Simulation summary

At the rev-vdW-DF2 level, CHCHCCH* → CHCHCC* + H* on Co/Si-terminated CoSi2(110) (remark: this method missed its lab check) shows a reaction barrier measured from the adsorbed reactant of 1.75 eV. According to r2SCAN+rVV10//rev-vdW-DF2, the process Hf(NH3)I3(a) → Hf(NH2)(HI)I2(a) at the Hf/N-terminated HfN(100) surface (remark: the same calculation in rev-vdW-DF2 missed its lab check; the program warned about an electronic state) has a reaction barrier measured from the adsorbed reactant of 1.66 eV. According to rev-vdW-DF2, dissociation of adsorbed SiHF into SiH* and F* on Si-terminated Mo5Si3(110) (remark: this method missed its lab check) has a reaction barrier measured from the adsorbed reactant of 0.81 eV. At the optB88-vdW//rev-vdW-DF2 level, the reaction AlCpCl2* → AlCl2* + (Cp)* on Al/Rh-terminated RhAl(110) (remark: the same calculation in rev-vdW-DF2 missed its lab check) shows a reaction barrier measured from the adsorbed reactant of 0.24 eV and an ETS relative to the gas-phase reactant of -2.30 eV. According to r2SCAN+rVV10//rev-vdW-DF2, the reaction Si(CH3)2(CHCH2)* → Si(CH3)(CHCH2)* + CH3* on Cu(111) (remark: the same calculation in rev-vdW-DF2 missed its lab check) has a reaction barrier measured from the adsorbed reactant of 1.33 eV. At the optB88-vdW//rev-vdW-DF2 level, surface decomposition of SiHOH* to SiOH* + H* on the Si termination of tetragonal-phase MoSi2(112) (remark: the same calculation in rev-vdW-DF2 missed its lab check) shows a reaction barrier measured from the adsorbed reactant of 0.76 eV. At the r2SCAN+rVV10//rev-vdW-DF2 level, F atom transfer from adsorbed SiCl2F2 to the Si-terminated C54-TiSi2(111) surface, leaving SiCl2F* (remark: the same calculation in rev-vdW-DF2 missed its lab check; DFT didn't follow the whole path) shows a reaction barrier measured from the adsorbed reactant of 0.74 eV and an ETS relative to the gas-phase reactant of 0.41 eV. According to optB88-vdW//rev-vdW-DF2, the reaction SiClI2* → SiI2* + Cl* on Ru/Si-terminated CsCl-type RuSi(110) (remark: the same calculation in rev-vdW-DF2 missed its lab check; the saddle is mainly another motion than the bond's breaking) has a reaction barrier measured from the adsorbed reactant of 1.08 eV.